Calculated properties

| Compound | Symmetry | System | Method | Remark | Surface energy γ [J/m2] |
|---|---|---|---|---|---|
| Al3InP2As2 | R3m | (11-20)-oriented surface, 10.0 Å thick film | r2SCAN | - | 0.83 |
| CuSc3 | Immm | (010)-oriented surface, 7.1 Å thick film | LDA | doubtful: it includes the strain energy of another functional's geometry | 1.30 |
| Ag2Cu3 | R-3m | (10-11) surface, 7.0 Å film | r2SCAN | - | 1.18 |
| Ag3PTe4 | Pmn2_1 | (100)-oriented surface, 13.0 Å thick film | PBEsol | - | 0.26 |